Calculated properties

* MnFeCo2P2 [Pmn21]: DFT-PBE (remark: doubtful: it includes the strain energy of another functional's geometry) mixing enthalpy with respect to Pnma MnCoP and Pnma FeCoP 2.602 meV atom⁻¹